Computed values

Calculations on PdNi2Cd (P4/mmm) with LDA (VWN) yield a density of states within about 0.2 eV of the Fermi level of 1.171 states/eV per atom, a mean Fermi velocity of 2.722 10⁵ m/s, a spin polarisation near the Fermi level of -39.68 % and a largest spin moment on one atom of 0.399 μB.
Calculations on chalcopyrite silver indium diselenide (+0.8% uniaxial deformation along [001]) with evGW0@r2SCAN yield a theoretical smallest direct gap of 0.718 eV and a median energy of the optical transitions of 4.730 eV. Measurements on unstrained AgInSe2 (chalcopyrite, I-42d) find a band gap of 1.24 eV (direct).
With HSE06 hybrid DFT, we obtain for V2CrFe (Fm-3m) a formation energy of 0.28 eV/atom.
With TM, we obtain for CrPt₄Ni₃ (I4/mmm, No. 139) a density of states within about 0.2 eV of the Fermi level of 1.135 states/eV per atom, a spin polarisation near the Fermi level of -14.44 % and a largest spin moment on one atom of 2.315 μB.
With MACE-MPA-0 (machine-learned potential), we obtain for KSiN5O2 (P21/c) a lowest optical phonon at the zone centre (negative if imaginary) of 20.44 cm⁻¹.
With HSE06 hybrid DFT, we obtain for Ba2UCoS6 (Fm-3m) a net magnetic moment of 0.10 μB/atom.
Calculations on Ti₂Co₃Ga (R-3m, No. 166) (lattice fixed to that of Sc₂Co₃Ga) with BEEF-vdW yield a density of states within about 0.2 eV of the Fermi level of 1.050 states/eV per atom.
With DFT (PBEsol), we obtain for CsHfBr₃ (P6₃/mmc, No. 194) (remark: without LO-TO splitting) a highest zone-center phonon frequency of 190 cm-1.